{"formula": "germanium", "case": "C on a lattice site complexed with C on a lattice site, net spin moment: 0 μB for charge 0, 1 μB for charge -1", "xc": "DFT-r2SCAN", "remark": "the pair isn't bound at some charges; this method missed its lab check", "acceptor ionization energy (0/-) [eV]": 0.29, "E_CBM - E(0/-) [eV]": 0.16}
{"formula": "wurtzite ZnO", "sg": "P63mc", "case": "N on O's site next to interstitial H, net spin 1 μB at charge +1 and 0 μB at charge 0, in a metastable form at charge 0", "xc": "DFT-r2SCAN", "remark": "one charge would lose its carrier to a band; this method missed its lab check", "E(+/0) - E_VBM [eV]": -0.06, "donor ionization energy (+/0) [eV]": 1.31}
{"formula": "cubic Y2O3", "sg": "Ia-3", "case": "vacancy of Y, on the Y site with 6 O neighbours at a mean 2.28 Å, net spin 0 μB at charge -1 and 1 μB at charge -2, in a metastable form at charge -2", "xc": "HISS", "remark": "one charge is never the lowest (negative U); this method missed its lab check", "E(-/2-) - E_VBM [eV]": 2.38, "E_CBM - E(-/2-) [eV]": 4.04}
{"formula": "silicon carbodiimide nitride", "sg": "Aea2", "case": "substitutional Nb on the C site", "xc": "r2SCAN with HSE06 band edges", "remark": "less sure for a partly filled d or f shell; the carriers may be the host's own; a charge may not be stable; the host's gap may be too narrow; this method missed its lab check", "E(-/2-) - E_VBM [eV]": 4.44, "E_CBM - E(-/2-) [eV]": 1.33}
{"formula": "polar orthorhombic hafnia", "sg": "Pca2_1", "case": "substitutional Sr on the Hf site complexed with a vacancy on the O sublattice, lowest-energy structure taken separately for each charge", "xc": "DFT-HSE06", "remark": "not checked against measurements", "E(-/2-) - E_VBM [eV]": 4.91, "pressure coefficient of the energy separation from the VBM up to the (-1/-2) level [meV/GPa]": 10, "d[EC − ε(-1/-2)]/dP [meV/GPa]": -1}
{"formula": "Co interstitial in a-Al2SiO5", "case": "ensemble mean over amorphous models, lowest-energy site in each", "xc": "DD-PBE0 on r2SCAN geometries", "remark": "not checked against measurements; a learned potential made the glass; charge or spin leaves the guest in some cells; an electronic state is unsure; this method may prefer other sites", "E(3+/2+) - E_VBM [eV]": 1.08}
{"formula": "Rh interstitial in a-Si2N2O", "case": "ensemble mean over amorphous models, lowest-energy site in each", "xc": "HSE06 on r2SCAN geometries", "remark": "not checked against measurements; a learned potential made the glass; the guest binds to a flaw of the glass in some cells; inside a band", "E(3+/2+) - E_VBM [eV]": -0.67}
{"formula": "P on S's site in free-standing monolayer WS2 (2H) under 4% biaxial tension", "xc": "r2SCAN+rVV10", "remark": "such values missed their lab check", "acceptor ionization energy (0/-) [eV]": 0.48, "E_CBM - E(0/-) [eV]": 0.54, "ε(0/-1) vs. vacuum [eV]": -5.21}